Relaxed structures from a DFT study of the ligand transfer O* + SiF4 → O-SiF3* + F*, which hands F to a top Y atom (originally bonded to 5 O) on bare bixbyite Y2O3(111)

They can include metastable forms and reference structures, such as a clean host or a free molecule. Learned potentials proposed many of the starting structures, and made any amorphous part.

A slab (F4O72SiY48), relaxed in r2SCAN+rVV10 with the first 40 atoms held:
125
Lattice="14.9658 0 0 -7.4829 12.9608 0 0 0 25" pbc="T T F"
O -0.028 6.558 6
O -1.793 9.699 6
O 1.81 9.658 6.001
O 3.585 6.307 6.317
O -3.818 6.697 6.316
O 0.222 12.912 6.317
O 9.199 3.11 6.449
O 7.665 6.412 6.45
O 10.955 0.029 6.457
O 5.573 3.434 6.451
O 2.027 3.454 6.459
O 9.457 9.473 6.458
Y -0.003 8.639 6.75
Y 7.278 2.026 6.811
Y 9.565 5.29 6.811
Y 5.596 5.64 6.811
Y -1.866 5.791 6.893
Y 3.394 8.45 6.894
Y -1.538 11.675 6.894
Y 11.103 2.109 7.04
Y 3.754 2.286 7.041
Y 1.62 5.534 7.039
Y 7.582 8.562 7.041
Y -3.504 8.785 7.039
Y 1.873 11.597 7.039
Y 0.318 2.337 7.259
Y -5.621 11.512 7.259
Y 5.294 12.068 7.259
O 1.976 0.774 7.368
O 13.301 1.325 7.368
O 7.161 10.857 7.368
O 5.379 0.816 7.641
O 11.563 4.25 7.64
O 5.496 7.889 7.642
O -0.355 4.382 7.806
O 3.86 10.463 7.806
O -3.515 11.071 7.805
O -1.696 7.598 8.076
O 1.743 7.694 8.076
O -0.058 10.624 8.076
O 7.547 2.279 8.979
O 5.677 5.27 8.977
O 9.202 5.399 8.979
O 10.994 1.898 9.215
O 3.625 2.48 9.215
O 7.819 8.574 9.213
O 0.286 2.116 9.44
O 2.014 5.125 9.355
O -4.049 8.642 9.365
O -5.802 11.649 9.441
O 2.028 12.135 9.356
O 5.508 12.166 9.44
Y 2.133 0.877 9.843
Y 5.573 1.333 9.81
Y 13.131 1.419 9.822
Y 10.999 4.162 9.816
Y 5.848 7.458 9.809
Y 7.172 10.669 9.832
Y 0.003 4.334 10.014
Y 7.471 4.315 10.019
Y -3.74 10.785 10.028
Y 3.736 10.809 10.014
Y 9.102 1.175 10.226
Y 3.947 4.472 10.23
Y 1.852 7.238 10.188
Y 9.376 7.292 10.218
Y -2.139 7.733 10.22
Y 0.295 10.919 10.204
O -0.253 6.532 10.588
O 1.982 9.456 10.593
O -1.69 9.934 10.615
O -2.016 3.523 10.69
O 5.442 9.47 10.673
O -3.446 12.938 10.683
O 7.139 0.058 10.821
O 3.98 6.731 10.825
O 11.309 6.133 10.858
O 9.268 3.351 11.047
O 5.744 3.233 11.061
O 7.398 6.358 11.054
O 13.212 0.966 11.959
O 1.689 1.067 11.968
O 7.538 10.977 11.959
O 0.294 4.271 12.244
O -3.976 10.499 12.244
O 3.618 11.155 12.228
O 9.459 0.746 12.404
O 3.369 4.389 12.397
O 9.558 7.834 12.399
O 1.696 7.34 12.606
O -1.976 7.788 12.575
O 0.305 10.723 12.665
Y -0.199 6.352 12.789
Y 2.192 9.551 12.776
Y -1.869 10.036 12.806
Y 7.368 0.056 12.995
Y -1.61 3.061 12.964
Y 11.101 6.443 13.04
Y 3.856 6.53 13.002
Y 5.601 10.007 12.988
Y -3.983 12.813 12.996
Y 11.56 0.199 13.146
Y 1.846 2.867 13.183
Y 9.341 2.995 13.212
Y 5.381 3.337 13.23
Y 7.641 6.61 13.224
Y 9.008 9.931 13.163
Y 7.483 12.953 13.275
O 9.344 5.199 13.525
O 7.276 2.212 13.574
O 5.746 5.516 13.584
O 4.008 8.613 13.563
O -1.986 12.1 13.558
O 3.794 1.94 13.726
O 11.382 2.375 13.683
O 7.24 8.69 13.707
O -2.034 5.208 13.863
O -0.013 2.064 14.013
O -5.699 11.908 14.03
O 5.662 11.951 14.022
F -0.022 5.415 15.102
F -1.059 7.442 15.21
Si -1.674 5.921 15.302
F -3.244 6.637 15.35
F -1.828 5.242 16.715

A slab (F4O72SiY48), relaxed in r2SCAN+rVV10 with the first 40 atoms held:
125
Lattice="14.9658 0 0 -7.4829 12.9608 0 0 0 25" pbc="T T F"
O -0.028 6.558 6
O -1.793 9.699 6
O 1.81 9.658 6.001
O 3.585 6.307 6.317
O -3.818 6.697 6.316
O 0.222 12.912 6.317
O 9.199 3.11 6.449
O 7.665 6.412 6.45
O 10.955 0.029 6.457
O 5.573 3.434 6.451
O 2.027 3.454 6.459
O 9.457 9.473 6.458
Y -0.003 8.639 6.75
Y 7.278 2.026 6.811
Y 9.565 5.29 6.811
Y 5.596 5.64 6.811
Y -1.866 5.791 6.893
Y 3.394 8.45 6.894
Y -1.538 11.675 6.894
Y 11.103 2.109 7.04
Y 3.754 2.286 7.041
Y 1.62 5.534 7.039
Y 7.582 8.562 7.041
Y -3.504 8.785 7.039
Y 1.873 11.597 7.039
Y 0.318 2.337 7.259
Y -5.621 11.512 7.259
Y 5.294 12.068 7.259
O 1.976 0.774 7.368
O 13.301 1.325 7.368
O 7.161 10.857 7.368
O 5.379 0.816 7.641
O 11.563 4.25 7.64
O 5.496 7.889 7.642
O -0.355 4.382 7.806
O 3.86 10.463 7.806
O -3.515 11.071 7.805
O -1.696 7.598 8.076
O 1.743 7.694 8.076
O -0.058 10.624 8.076
O 7.546 2.288 8.989
O 5.676 5.267 8.987
O 9.203 5.393 8.98
O 10.99 1.899 9.215
O 3.64 2.489 9.222
O 7.816 8.578 9.212
O 0.29 2.112 9.437
O 2.012 5.124 9.359
O -4.052 8.653 9.351
O -5.805 11.652 9.436
O 2.032 12.134 9.356
O 5.504 12.158 9.436
Y 2.138 0.878 9.832
Y 5.588 1.334 9.833
Y 13.131 1.411 9.834
Y 11.003 4.157 9.812
Y 5.849 7.46 9.812
Y 7.169 10.671 9.833
Y -0.003 4.32 10.012
Y 7.48 4.321 10.041
Y -3.749 10.799 10.012
Y 3.737 10.807 10.017
Y 9.103 1.183 10.234
Y 3.951 4.48 10.23
Y 1.821 7.228 10.196
Y 9.38 7.299 10.223
Y -2.148 7.755 10.195
Y 0.303 10.913 10.183
O -0.298 6.526 10.592
O 1.98 9.442 10.592
O -1.696 9.941 10.592
O -2.011 3.512 10.667
O 5.44 9.468 10.682
O -3.443 12.943 10.673
O 7.162 0.037 10.828
O 11.329 6.151 10.815
O 3.954 6.746 10.81
O 7.414 6.369 11.048
O 5.769 3.233 11.119
O 9.275 3.365 11.088
O 13.205 0.941 11.959
O 1.682 1.043 11.952
O 7.531 10.981 11.956
O 0.349 4.262 12.224
O -3.987 10.525 12.221
O 3.597 11.161 12.231
O 9.458 0.802 12.399
O 3.377 4.406 12.416
O 9.583 7.831 12.392
O 1.649 7.327 12.658
O -1.992 7.852 12.655
O 0.298 10.675 12.656
Y -0.328 6.306 12.774
Y 2.188 9.527 12.775
Y -1.905 10.063 12.769
Y -1.609 3.113 12.973
Y 11.203 6.355 12.988
Y 3.839 6.57 12.986
Y 5.606 10.011 12.996
Y -3.98 12.824 12.991
Y -0.014 12.848 13.026
Y 1.837 2.843 13.147
Y 9.012 9.932 13.142
Y 11.562 0.191 13.162
Y 7.683 6.629 13.218
Y 14.961 -0.001 13.281
Y 9.449 3.005 13.272
Y 5.274 3.445 13.273
O 9.386 5.198 13.546
O 5.74 5.607 13.501
O -1.973 12.116 13.535
O -2.035 5.185 13.561
O 4.001 8.633 13.579
O 3.778 1.948 13.718
O 7.161 2.113 13.727
O 11.405 2.361 13.691
O 7.252 8.701 13.711
O 0.011 2.077 14.029
O -5.693 11.907 14.022
O 5.665 11.945 14.031
F 8.189 0.531 15.173
Si 7.268 2.031 15.376
F 6.255 3.379 15.516
F 8.63 2.829 15.745
F 6.48 1.301 16.545

A slab (F4O72SiY48), relaxed in r2SCAN+rVV10 with the first 40 atoms held:
125
Lattice="14.9658 0 0 -7.4829 12.9608 0 0 0 25" pbc="T T F"
O -0.028 6.558 6
O -1.793 9.699 6
O 1.81 9.658 6.001
O 3.585 6.307 6.317
O -3.818 6.697 6.316
O 0.222 12.912 6.317
O 9.199 3.11 6.449
O 7.665 6.412 6.45
O 10.955 0.029 6.457
O 5.573 3.434 6.451
O 2.027 3.454 6.459
O 9.457 9.473 6.458
Y -0.003 8.639 6.75
Y 7.278 2.026 6.811
Y 9.565 5.29 6.811
Y 5.596 5.64 6.811
Y -1.866 5.791 6.893
Y 3.394 8.45 6.894
Y -1.538 11.675 6.894
Y 11.103 2.109 7.04
Y 3.754 2.286 7.041
Y 1.62 5.534 7.039
Y 7.582 8.562 7.041
Y -3.504 8.785 7.039
Y 1.873 11.597 7.039
Y 0.318 2.337 7.259
Y -5.621 11.512 7.259
Y 5.294 12.068 7.259
O 1.976 0.774 7.368
O 13.301 1.325 7.368
O 7.161 10.857 7.368
O 5.379 0.816 7.641
O 11.563 4.25 7.64
O 5.496 7.889 7.642
O -0.355 4.382 7.806
O 3.86 10.463 7.806
O -3.515 11.071 7.805
O -1.696 7.598 8.076
O 1.743 7.694 8.076
O -0.058 10.624 8.076
O 7.55 2.279 8.977
O 5.679 5.271 8.975
O 9.208 5.4 8.979
O 11 1.899 9.216
O 3.625 2.481 9.213
O 7.819 8.573 9.211
O 0.287 2.116 9.443
O 2.005 5.122 9.362
O -4.048 8.646 9.358
O -5.803 11.646 9.438
O 2.031 12.134 9.353
O 5.507 12.163 9.442
Y 2.136 0.873 9.833
Y 5.576 1.335 9.809
Y 13.133 1.417 9.839
Y 11.01 4.161 9.818
Y 5.848 7.456 9.808
Y 7.171 10.668 9.833
Y -0.006 4.326 10.026
Y 7.476 4.316 10.015
Y -3.744 10.79 10.021
Y 3.737 10.804 10.014
Y 9.106 1.176 10.221
Y 3.948 4.474 10.224
Y 1.839 7.231 10.192
Y 9.378 7.294 10.21
Y -2.137 7.749 10.207
Y 0.302 10.925 10.202
O -0.276 6.532 10.582
O 1.978 9.45 10.592
O -1.688 9.939 10.604
O -2.015 3.515 10.708
O 5.443 9.466 10.671
O -3.442 12.936 10.674
O 7.14 0.059 10.818
O 11.329 6.149 10.843
O 3.973 6.733 10.82
O 9.274 3.353 11.043
O 7.402 6.356 11.05
O 5.749 3.235 11.055
O 1.693 1.039 11.954
O 13.217 0.952 11.972
O 7.539 10.967 11.958
O -3.976 10.506 12.234
O 3.616 11.141 12.226
O 0.301 4.273 12.273
O 9.458 0.74 12.392
O 3.378 4.385 12.388
O 9.564 7.833 12.386
O 1.677 7.328 12.617
O -1.968 7.83 12.642
O 0.31 10.732 12.662
Y -0.254 6.349 12.782
Y 2.187 9.54 12.774
Y -1.869 10.068 12.788
Y 7.374 0.065 12.992
Y -1.611 3.042 13.029
Y 11.121 6.438 13.017
Y 3.852 6.525 12.995
Y 5.601 9.996 12.989
Y -3.984 12.807 12.991
Y 11.557 0.182 13.147
Y 1.862 2.843 13.147
Y 9.349 2.993 13.208
Y 5.389 3.339 13.223
Y 7.65 6.605 13.22
Y 9.011 9.924 13.157
Y 7.486 12.939 13.28
O 9.362 5.201 13.526
O 7.283 2.218 13.571
O 5.748 5.518 13.576
O 4.004 8.605 13.561
O -1.983 12.114 13.561
O 3.807 1.934 13.709
O 11.365 2.342 13.683
O 7.245 8.681 13.707
O -2.039 5.197 13.756
O 0.034 2.045 14.016
O -5.692 11.895 14.03
O 5.663 11.935 14.023
F -0.412 6.244 15.169
F -3.23 6.486 15.33
Si -1.884 5.469 15.436
F -1.8 3.876 15.704
F -1.804 5.814 17.011

A slab (F4O72SiY48), relaxed in r2SCAN+rVV10 with the first 40 atoms held:
125
Lattice="14.9658 0 0 -7.4829 12.9608 0 0 0 25" pbc="T T F"
O -0.028 6.558 6
O -1.793 9.699 6
O 1.81 9.658 6.001
O 3.585 6.307 6.317
O -3.818 6.697 6.316
O 0.222 12.912 6.317
O 9.199 3.11 6.449
O 7.665 6.412 6.45
O 10.955 0.029 6.457
O 5.573 3.434 6.451
O 2.027 3.454 6.459
O 9.457 9.473 6.458
Y -0.003 8.639 6.75
Y 7.278 2.026 6.811
Y 9.565 5.29 6.811
Y 5.596 5.64 6.811
Y -1.866 5.791 6.893
Y 3.394 8.45 6.894
Y -1.538 11.675 6.894
Y 11.103 2.109 7.04
Y 3.754 2.286 7.041
Y 1.62 5.534 7.039
Y 7.582 8.562 7.041
Y -3.504 8.785 7.039
Y 1.873 11.597 7.039
Y 0.318 2.337 7.259
Y -5.621 11.512 7.259
Y 5.294 12.068 7.259
O 1.976 0.774 7.368
O 13.301 1.325 7.368
O 7.161 10.857 7.368
O 5.379 0.816 7.641
O 11.563 4.25 7.64
O 5.496 7.889 7.642
O -0.355 4.382 7.806
O 3.86 10.463 7.806
O -3.515 11.071 7.805
O -1.696 7.598 8.076
O 1.743 7.694 8.076
O -0.058 10.624 8.076
O 7.554 2.279 8.978
O 5.662 5.275 8.974
O 9.204 5.406 8.968
O 11.001 1.916 9.214
O 3.632 2.478 9.219
O 7.819 8.568 9.207
O 1.997 5.136 9.367
O -4.058 8.649 9.351
O -5.805 11.653 9.435
O 2.044 12.135 9.362
O 5.514 12.155 9.444
O 0.269 2.103 9.455
Y 2.138 0.878 9.835
Y 5.606 1.314 9.841
Y 11.006 4.173 9.797
Y 5.845 7.451 9.806
Y 7.174 10.664 9.822
Y 13.101 1.389 9.888
Y 0.001 4.325 10.004
Y 7.463 4.324 9.99
Y -3.752 10.795 10.011
Y 3.737 10.776 10.002
Y 9.121 1.188 10.225
Y 3.938 4.474 10.225
Y 1.826 7.261 10.225
Y 9.376 7.298 10.218
Y -2.145 7.762 10.191
Y 0.302 10.923 10.211
O -0.294 6.527 10.615
O 1.996 9.455 10.641
O -1.717 9.937 10.565
O -2.015 3.511 10.687
O 5.464 9.449 10.661
O -3.438 12.94 10.683
O 11.331 6.154 10.814
O 3.955 6.737 10.828
O 7.215 0.066 10.889
O 5.75 3.238 11.049
O 9.256 3.42 11.053
O 7.403 6.354 11.05
O 1.678 1.039 11.961
O 7.542 10.978 11.951
O 13.041 0.985 12.067
O 0.324 4.235 12.243
O -3.98 10.539 12.232
O 3.693 11.115 12.181
O 9.595 0.948 12.367
O 3.378 4.374 12.394
O 9.579 7.824 12.385
O 0.242 10.655 12.525
O 1.636 7.342 12.711
O -1.994 7.847 12.679
Y -0.332 6.314 12.787
Y -1.875 10.083 12.757
Y -1.542 3.105 12.934
Y 2.186 9.636 12.877
Y 11.198 6.366 12.981
Y 3.83 6.536 12.999
Y 5.632 9.957 12.968
Y -3.949 12.809 13
Y 9.024 9.933 13.142
Y 0.096 12.893 13.12
Y 1.873 2.829 13.154
Y 9.218 3.028 13.194
Y 5.384 3.33 13.212
Y 7.673 6.608 13.217
Y 3.945 12.923 13.302
Y 7.455 12.942 13.283
O 7.288 2.195 13.548
O -2.074 5.13 13.552
O 9.386 5.202 13.587
O 5.754 5.514 13.566
O 4.013 8.609 13.56
O -1.912 12.135 13.556
O 3.804 1.934 13.732
O 7.275 8.675 13.716
O 0.011 2.071 14.039
O -5.699 11.915 14.024
O 5.688 11.871 14.046
O 11.41 2.348 14.185
F 1.989 11.91 14.242
Si 11.199 2.509 15.748
F 9.678 2.946 15.944
F 11.364 1.127 16.483
F 12.097 3.559 16.48

A slab (F4O72SiY48), relaxed in r2SCAN+rVV10 with the first 40 atoms held:
125
Lattice="14.9658 0 0 -7.4829 12.9608 0 0 0 25" pbc="T T F"
O -0.028 6.558 6
O -1.793 9.699 6
O 1.81 9.658 6.001
O 3.585 6.307 6.317
O -3.818 6.697 6.316
O 0.222 12.912 6.317
O 9.199 3.11 6.449
O 7.665 6.412 6.45
O 10.955 0.029 6.457
O 5.573 3.434 6.451
O 2.027 3.454 6.459
O 9.457 9.473 6.458
Y -0.003 8.639 6.75
Y 7.278 2.026 6.811
Y 9.565 5.29 6.811
Y 5.596 5.64 6.811
Y -1.866 5.791 6.893
Y 3.394 8.45 6.894
Y -1.538 11.675 6.894
Y 11.103 2.109 7.04
Y 3.754 2.286 7.041
Y 1.62 5.534 7.039
Y 7.582 8.562 7.041
Y -3.504 8.785 7.039
Y 1.873 11.597 7.039
Y 0.318 2.337 7.259
Y -5.621 11.512 7.259
Y 5.294 12.068 7.259
O 1.976 0.774 7.368
O 13.301 1.325 7.368
O 7.161 10.857 7.368
O 5.379 0.816 7.641
O 11.563 4.25 7.64
O 5.496 7.889 7.642
O -0.355 4.382 7.806
O 3.86 10.463 7.806
O -3.515 11.071 7.805
O -1.696 7.598 8.076
O 1.743 7.694 8.076
O -0.058 10.624 8.076
O 7.533 2.292 8.974
O 5.666 5.275 8.978
O 9.207 5.41 8.97
O 11.005 1.911 9.209
O 3.628 2.481 9.221
O 7.823 8.572 9.205
O 2.032 12.129 9.341
O 1.994 5.14 9.383
O -4.053 8.636 9.351
O -5.801 11.65 9.435
O 5.522 12.163 9.432
O 0.277 2.125 9.456
Y 2.137 0.879 9.838
Y 5.598 1.314 9.838
Y 10.999 4.153 9.803
Y 5.845 7.458 9.806
Y 7.172 10.672 9.825
Y 13.116 1.393 9.863
Y -0.001 4.333 10.027
Y 7.464 4.314 10.009
Y -3.749 10.791 10.017
Y 3.738 10.801 10.01
Y 9.101 1.173 10.199
Y 3.94 4.473 10.237
Y 1.86 7.288 10.214
Y 9.361 7.296 10.187
Y -2.139 7.752 10.185
Y 0.296 10.916 10.213
O -0.263 6.561 10.622
O 2.01 9.476 10.644
O -1.721 9.902 10.584
O -2.024 3.519 10.715
O 5.466 9.46 10.655
O -3.447 12.933 10.682
O 11.33 6.145 10.846
O 3.971 6.742 10.83
O 7.177 0.048 10.859
O 9.268 3.404 11.032
O 5.747 3.236 11.064
O 7.406 6.361 11.052
O 13.162 0.936 12.009
O 1.688 1.062 11.961
O 7.549 10.983 11.954
O -3.982 10.515 12.233
O 3.716 11.158 12.174
O 9.521 0.848 12.293
O 0.253 4.301 12.308
O 3.356 4.396 12.4
O 9.577 7.835 12.374
O 0.226 10.635 12.523
O 1.671 7.37 12.687
O -1.984 7.772 12.744
Y -0.202 6.383 12.777
Y -1.875 10.064 12.782
Y 2.22 9.726 12.891
Y -1.651 2.96 12.958
Y 11.086 6.456 12.958
Y 3.85 6.554 13.002
Y 5.621 10.005 12.972
Y -3.946 12.815 12.999
Y 0.093 12.902 13.108
Y 1.859 2.848 13.154
Y 9.353 2.982 13.19
Y 5.42 3.306 13.232
Y 7.643 6.601 13.222
Y 9.016 9.948 13.153
Y 11.422 0.097 13.312
Y 7.459 12.942 13.286
O 7.319 2.174 13.586
O 9.39 5.224 13.575
O 5.752 5.506 13.578
O 4.018 8.631 13.561
O -1.927 12.11 13.551
O 3.798 1.945 13.73
O 7.27 8.675 13.702
O 11.368 2.351 13.77
O 0 2.069 14.036
O -2.055 5.121 13.982
O -5.685 11.915 14.028
O 5.68 11.914 14.052
F 1.995 11.872 14.224
Si -1.967 5.694 15.444
F -0.594 6.511 15.539
F -3.139 6.761 15.623
F -2.015 4.72 16.657

A slab (F4O72SiY48), relaxed in r2SCAN+rVV10 with the first 40 atoms held:
125
Lattice="14.9658 0 0 -7.4829 12.9608 0 0 0 25" pbc="T T F"
O -0.028 6.558 6
O -1.793 9.699 6
O 1.81 9.658 6.001
O 3.585 6.307 6.317
O -3.818 6.697 6.316
O 0.222 12.912 6.317
O 9.199 3.11 6.449
O 7.665 6.412 6.45
O 10.955 0.029 6.457
O 5.573 3.434 6.451
O 2.027 3.454 6.459
O 9.457 9.473 6.458
Y -0.003 8.639 6.75
Y 7.278 2.026 6.811
Y 9.565 5.29 6.811
Y 5.596 5.64 6.811
Y -1.866 5.791 6.893
Y 3.394 8.45 6.894
Y -1.538 11.675 6.894
Y 11.103 2.109 7.04
Y 3.754 2.286 7.041
Y 1.62 5.534 7.039
Y 7.582 8.562 7.041
Y -3.504 8.785 7.039
Y 1.873 11.597 7.039
Y 0.318 2.337 7.259
Y -5.621 11.512 7.259
Y 5.294 12.068 7.259
O 1.976 0.774 7.368
O 13.301 1.325 7.368
O 7.161 10.857 7.368
O 5.379 0.816 7.641
O 11.563 4.25 7.64
O 5.496 7.889 7.642
O -0.355 4.382 7.806
O 3.86 10.463 7.806
O -3.515 11.071 7.805
O -1.696 7.598 8.076
O 1.743 7.694 8.076
O -0.058 10.624 8.076
O 7.554 2.279 8.979
O 5.661 5.275 8.974
O 9.205 5.406 8.969
O 11.001 1.916 9.213
O 3.632 2.478 9.22
O 7.819 8.568 9.208
O 1.997 5.136 9.368
O -4.058 8.649 9.351
O -5.805 11.654 9.435
O 2.044 12.136 9.361
O 5.514 12.155 9.444
O 0.269 2.103 9.455
Y 2.138 0.878 9.836
Y 5.606 1.315 9.842
Y 11.006 4.173 9.797
Y 5.844 7.451 9.807
Y 7.174 10.664 9.822
Y 13.1 1.389 9.888
Y 0.001 4.325 10.004
Y 7.463 4.324 9.99
Y -3.752 10.795 10.011
Y 3.737 10.776 10.002
Y 9.121 1.188 10.225
Y 3.937 4.474 10.226
Y 1.826 7.261 10.225
Y 9.376 7.298 10.218
Y -2.146 7.763 10.191
Y 0.302 10.923 10.211
O -0.294 6.528 10.615
O 1.996 9.456 10.641
O -1.718 9.937 10.565
O -2.015 3.511 10.687
O 5.464 9.45 10.661
O -3.438 12.94 10.683
O 11.331 6.154 10.814
O 3.954 6.738 10.829
O 7.215 0.066 10.89
O 7.402 6.353 11.05
O 5.749 3.239 11.05
O 9.256 3.419 11.052
O 1.679 1.039 11.962
O 7.542 10.978 11.951
O 13.039 0.986 12.068
O 0.324 4.235 12.244
O -3.981 10.54 12.232
O 3.694 11.116 12.181
O 9.594 0.947 12.368
O 3.377 4.375 12.395
O 9.579 7.825 12.384
O 0.241 10.655 12.525
O 1.635 7.342 12.712
O -1.994 7.847 12.679
Y -0.332 6.315 12.787
Y -1.875 10.083 12.756
Y -1.543 3.105 12.934
Y 2.186 9.639 12.877
Y 11.197 6.367 12.98
Y 3.828 6.538 13
Y 5.632 9.957 12.968
Y -3.949 12.809 13
Y 9.024 9.933 13.142
Y 0.096 12.893 13.12
Y 1.873 2.829 13.155
Y 9.218 3.028 13.193
Y 5.384 3.33 13.213
Y 7.672 6.609 13.217
Y 3.944 12.924 13.302
Y 7.456 12.942 13.284
O 7.289 2.195 13.55
O -2.075 5.13 13.552
O 9.385 5.203 13.585
O 5.754 5.514 13.566
O 4.013 8.61 13.56
O -1.911 12.135 13.557
O 3.804 1.935 13.732
O 7.275 8.675 13.716
O 0.01 2.071 14.039
O -5.699 11.915 14.024
O 5.688 11.872 14.046
O 11.406 2.346 14.187
F 1.99 11.904 14.239
Si 11.204 2.517 15.751
F 9.688 2.965 15.956
F 11.364 1.139 16.495
F 12.115 3.567 16.469

A slab (F4O72SiY48), relaxed in r2SCAN+rVV10 with the first 40 atoms held:
125
Lattice="14.9658 0 0 -7.4829 12.9608 0 0 0 25" pbc="T T F"
O -0.028 6.558 6
O -1.793 9.699 6
O 1.81 9.658 6.001
O 3.585 6.307 6.317
O -3.818 6.697 6.316
O 0.222 12.912 6.317
O 9.199 3.11 6.449
O 7.665 6.412 6.45
O 10.955 0.029 6.457
O 5.573 3.434 6.451
O 2.027 3.454 6.459
O 9.457 9.473 6.458
Y -0.003 8.639 6.75
Y 7.278 2.026 6.811
Y 9.565 5.29 6.811
Y 5.596 5.64 6.811
Y -1.866 5.791 6.893
Y 3.394 8.45 6.894
Y -1.538 11.675 6.894
Y 11.103 2.109 7.04
Y 3.754 2.286 7.041
Y 1.62 5.534 7.039
Y 7.582 8.562 7.041
Y -3.504 8.785 7.039
Y 1.873 11.597 7.039
Y 0.318 2.337 7.259
Y -5.621 11.512 7.259
Y 5.294 12.068 7.259
O 1.976 0.774 7.368
O 13.301 1.325 7.368
O 7.161 10.857 7.368
O 5.379 0.816 7.641
O 11.563 4.25 7.64
O 5.496 7.889 7.642
O -0.355 4.382 7.806
O 3.86 10.463 7.806
O -3.515 11.071 7.805
O -1.696 7.598 8.076
O 1.743 7.694 8.076
O -0.058 10.624 8.076
O 7.554 2.279 8.978
O 5.662 5.275 8.974
O 9.204 5.406 8.968
O 11.001 1.916 9.213
O 3.632 2.477 9.219
O 7.819 8.568 9.208
O 1.997 5.136 9.367
O -4.057 8.649 9.351
O -5.805 11.653 9.435
O 2.044 12.135 9.361
O 5.514 12.155 9.444
O 0.27 2.103 9.454
Y 2.138 0.878 9.835
Y 5.606 1.314 9.841
Y 11.005 4.173 9.797
Y 5.844 7.451 9.807
Y 7.174 10.664 9.823
Y 13.101 1.39 9.886
Y 0.001 4.325 10.004
Y 7.464 4.324 9.991
Y -3.752 10.795 10.012
Y 3.737 10.776 10.003
Y 9.121 1.189 10.224
Y 3.938 4.473 10.224
Y 1.825 7.26 10.225
Y 9.376 7.298 10.218
Y -2.145 7.762 10.191
Y 0.302 10.923 10.211
O -0.294 6.527 10.616
O 1.996 9.455 10.64
O -1.717 9.937 10.566
O -2.014 3.511 10.685
O 5.463 9.45 10.662
O -3.438 12.94 10.683
O 11.33 6.154 10.813
O 3.954 6.737 10.829
O 7.215 0.066 10.889
O 5.749 3.238 11.049
O 9.255 3.421 11.053
O 7.402 6.354 11.05
O 1.678 1.038 11.961
O 7.542 10.978 11.952
O 13.041 0.986 12.066
O 0.325 4.234 12.243
O -3.98 10.538 12.233
O 3.691 11.116 12.183
O 9.597 0.95 12.364
O 3.378 4.373 12.394
O 9.579 7.824 12.385
O 0.243 10.656 12.528
O 1.636 7.34 12.711
O -1.994 7.846 12.68
Y -0.333 6.313 12.788
Y -1.874 10.083 12.757
Y -1.54 3.103 12.931
Y 2.186 9.634 12.875
Y 11.197 6.365 12.98
Y 3.829 6.536 13
Y 5.631 9.958 12.969
Y -3.949 12.808 13
Y 9.023 9.932 13.142
Y 0.094 12.894 13.12
Y 1.874 2.828 13.154
Y 9.216 3.025 13.195
Y 5.383 3.33 13.211
Y 7.673 6.608 13.217
Y 3.944 12.928 13.301
Y 7.455 12.941 13.285
O 7.287 2.194 13.546
O -2.075 5.127 13.546
O 9.387 5.201 13.589
O 5.754 5.513 13.566
O 4.013 8.609 13.56
O -1.912 12.135 13.556
O 3.804 1.933 13.733
O 7.274 8.674 13.716
O 0.012 2.07 14.04
O -5.699 11.914 14.024
O 5.686 11.873 14.047
O 11.413 2.342 14.197
F 1.99 11.924 14.246
Si 11.203 2.58 15.752
F 9.66 2.952 15.925
F 12.044 3.723 16.41
F 11.442 1.268 16.584
